{"compound": "orthorhombic Fe2CoNi", "space_group": "F222", "method": "MEAM (force field)", "volume per atom [Å³ per atom]": 11.5}
{"compound": "cubic NbRhCo4", "space_group": "F-43m", "method": "TM", "density of electronic states g(E) within roughly 0.2 eV on either side of the Fermi level [states/eV per atom]": 1.318, "spin polarisation near the Fermi level [%]": -66.85, "largest on-site spin moment [μB]": 1.551}
{"compound": "rhombohedral MgRh5", "space_group": "R32", "system": "(0001) in-plane biaxial strain of -1.2%", "method": "r²SCAN", "lattice parameter along the a axis [Å]": 4.670, "unit cell dimension c [Å]": 13.17, "ρ_calc [g/cm³]": 10.79, "mean nearest-neighbour (NN) spacing [Å]": 2.657, "shortest center-to-vertex distance in the Mg coordination polyhedron [Å]": 2.693, "longest Mg–neighbour distance in the first coordination sphere [Å]": 2.697}
{"compound": "orthorhombic Mg2CdSc6Zn3", "space_group": "Cmmm", "method": "HISS+SOC", "density of electronic states g(E) within roughly 0.4 eV on either side of the Fermi level [states/eV per atom]": 0.552}
{"compound": "tetragonal In5GaS8", "space_group": "I-4", "method": "LDA", "density of electronic states g(E) within roughly 0.4 eV on either side of the Fermi level [states/eV per atom]": 0.259}
{"compound": "orthorhombic Cd3Zn2Al", "space_group": "Cmmm", "method": "PBEsol", "density of electronic states g(E) within roughly 0.2 eV on either side of the Fermi level [states/eV per atom]": 0.294}
{"compound": "hexagonal Lu2In", "space_group": "P6_3/mmc", "method": "optB88-vdW", "density of electronic states g(E) within roughly 0.2 eV on either side of the Fermi level [states/eV per atom]": 1.188}
{"compound": "orthorhombic Ta2Pd", "space_group": "Fmmm", "method": "r²SCAN", "density of electronic states g(E) within roughly 0.2 eV on either side of the Fermi level [states/eV per atom]": 0.739, "mean magnitude of the group velocity on the Fermi surface [10⁵ m/s]": 4.661, "orientationally averaged unscreened plasma frequency [eV]": 5.782, "ρ × λ (directional average) [10⁻¹⁶ Ω m²]": 8.405, "structural energy difference relative to the P4/nmm form [meV atom⁻¹]": 35.85}